Calculated properties

Within RPBE, S-doped Σ9 (221)[1-10] symmetric tilt grain boundary in bcc Mo (one solute atom per 0.89 nm²) (remark: the same calculation in r2SCAN missed its lab check) is found to have a segregation energy from a substitutional site in bulk Mo (negative if bound) (most stable site) of -2.38 eV.